Simulation summary

LaYBiTe(11$\bar{2}$0) surface (R3m, No. 160), thickness t = 4.5 Å | r2SCAN+SOC | density of states within about 0.2 eV of the Fermi level: 0.722 states/eV per atom